DFT results

Task: estimate the rev-vdW-DF2 result for the cleavage of one H atom from adsorbed HCHO to form HCO* and H* on the Sc/Si termination of ScSi(010) (axes chosen so that c < a < b) (remark: not checked against measurements; the program warned about an electronic state).
Answer: reaction energy (each species adsorbed separately) 0.08 eV

Task: estimate the r2SCAN+rVV10 result for the reaction Ru(chd)(CO)3 → Ru(chd)(CO)3* (between the inhibitors; Ru(chd)(CO)3 = tricarbonyl(1,3-cyclohexadiene)ruthenium) at a full inhibitor layer of (dimethylamino)trimethylsilane (bound by SiMe3(NMe2) → SiC5H14N* + ½ H2; 1.9 per nm²) on Ru(0001) (clean surface) (1.57 nm² supercell) (remark: not checked against measurements; the inhibitors move aside, over an unknown barrier).
Answer: reaction energy (from the separated reactants to the adsorbed products) -3.18 eV